DFT results

formula	system	method	remark	log10(A / s⁻¹) for the reaction from the adsorbed state at 250 °C	base-10 logarithm of the unimolecular rate constant from the adsorbed state in s⁻¹ at 250 °C
amorphous SiO2 with 4.1×10¹⁴ OH/cm²	reaction [C2H3O2]* + HfCp(OMe)3 → OMe* + [C2H3O2]Hf(C5H5)(OMe)2 (HfCp(OMe)3 = (cyclopentadienyl)trimethoxohafnium) at a full inhibitor layer of acetic acid (bound by AcOH + OH* → C2H3O2* + H2O; 3.4 per nm²), less one molecule per cell,, 1.45 nm² slab cell, gas phase at 10 Pa	transition-state theory on r2SCAN+rVV10	not checked against measurements; one patch of a glass that a learned potential made; the slab has a lower form; with estimated vibrations	13.1	2.0
bare Ru(0001)	reaction Ru(tmm)(CO)3 → C7H5O3Ru* + H* (by C-H scission; Ru(tmm)(CO)3 = tricarbonyl(trimethylenemethane)ruthenium) at a full inhibitor layer of HCOOH (bound by HCOOH → CHO2* + ½ H2; 7.6 per nm²), 1.57 nm² cell, gas at 10 Pa	transition-state theory on r2SCAN+rVV10	not checked against measurements; a higher saddle may lie on the way; an unconfirmed saddle; the inhibitors move aside, over an unknown barrier; with estimated vibrations	12.5	-16.6